First-principles data

DFT (r2SCAN) gives the Sr-Pd-Cu compound Sr3Pd3Cu2 (Cmcm, #63) a Fermi-level density of states of 0.42 per eV per atom.
DFT (r2SCAN) predicts that MnCuAl2 (P4/mmm) has a Fermi-level density of states of 0.34 per eV per atom.
DFT (r2SCAN) gives calcium silver nitride (Ca2AgN) (R3m, #160) a Fermi-level density of states of 0.089 per eV per atom.
DFT (r2SCAN) predicts that molybdenum iron boride (MoFe2B4) (Immm, #71) has a Fermi-level density of states of 0.31 per eV per atom.
DFT (r2SCAN) predicts that Sc4Co3Au (P4/mmm) has a Fermi-level density of states of 0.40 per eV per atom.
r2SCAN+rVV10 gives BaAg2BiS4 (I-42m) a Fermi-level density of states of 0.24 per eV per atom.
DFT (r2SCAN) gives the Sc-Pd-In compound Sc2Pd4In3 (P-3m1, #164) a Fermi-level density of states of 0.42 per eV per atom.
DFT (r2SCAN) gives LaMgNi (P-62m) a Fermi-level density of states of 0.77 per eV per atom.
DFT (r2SCAN) predicts that platinum copper silicide (Pt2CuSi4) (Cc, #9) has a Fermi-level density of states of 0.23 per eV per atom.
DFT (r2SCAN) gives the Pt-Zn-Al compound Pt2ZnAl3 (Pmc2_1, #26) a Fermi-level density of states of 0.17 per eV per atom.
DFT (r2SCAN) predicts that the Y-Pt-Zn compound YPtZn11 (C2/m, #12) has a Fermi-level density of states of 0.32 per eV per atom.
DFT (r2SCAN) predicts that Rh2Bi3 (R-3c) has a Fermi-level density of states of 0.65 per eV per atom.